Computed values

* orthorhombic YSnGe in Cmcm: MACE-MPA-0 (machine-learned potential) formation energy per atom -0.56 eV/atom
* orthorhombic TiWGe2 in Pmm2: PET-OMat-S (machine-learned potential) formation energy per atom -0.12 eV/atom
* orthorhombic InGaTeSe in Ima2: DFT-LDA (remark: doubtful: it includes the strain energy of another functional's geometry) formation energy per atom -0.34 eV/atom
* SiO2 in P6222: GGA-PBE formation energy per atom -2.68 eV/atom [experimental value: SiO2 (phase not stated): formation enthalpy = -910.9 kJ/mol, or -3.147 eV/atom (298 K)]
* AuBiO2 in P4mm: SevenNet-l3i5 (machine-learned potential) (remark: doubtful: it relaxed to a cell whose proportions differ from the given one's by over 8%) formation energy per atom -0.40 eV/atom
* orthorhombic La3ReO8 in Cmcm: PW91 (remark: doubtful: it includes the strain energy of another functional's geometry) formation energy per atom -3.04 eV/atom
* Cd2GaTaBi4 in Pmm2: r²SCAN formation energy per atom 0.36 eV/atom
* tetragonal SrCaGaNbO6 in I-4: GGA-PBEsol formation energy per atom -2.81 eV/atom
* AlB5N6 in P3m1: DFT-LDA (remark: doubtful: it includes the strain energy of another functional's geometry) formation energy per atom -1.14 eV/atom
* LiCaPbNbO6 in F-43m: MACE-MPA-0 (machine-learned potential) formation energy per atom -2.06 eV/atom
* monoclinic BaFe2GeO6 in Cc: PBE+U formation energy per atom -2.17 eV/atom
* tetragonal GaSbP2 in P-4m2: GGA-PBEsol formation energy per atom 0.16 eV/atom
* Cs2PbHgBr6 in P4/mmm: r²SCAN formation energy per atom -1.43 eV/atom
* tetragonal CrMoO6 in P4/mmm: DFT-LDA formation energy per atom -1.92 eV/atom
* cubic AgRu3 in Pm-3m: r²SCAN (remark: doubtful) formation energy per atom 0.57 eV/atom
* InAlN2 in R-3m: WC formation energy per atom -0.45 eV/atom